Computed values

Q: What does r2SCAN+rVV10 give for a film of Au(111) on LaInO3(110)?
A: The shortest distance across is 2.20 Å and the interface dipole is 1.42 eV.

Q: What does r2SCAN+rVV10 give for a film of Y4C5(110) on NaH(100)?
A: The shortest distance across is 2.21 Å and the interface dipole is 2.15 eV.

Q: What does r2SCAN+rVV10 give for a film of Ba3SnO(100) on LiBr(100)?
A: The shortest distance across is 3.39 Å and the interface dipole is 0.642 eV.

Task: estimate the r2SCAN+rVV10 result for a film of Pt(111) on K2Te(111).
Answer: shortest distance across 2.61 Å and interface dipole 4.14 eV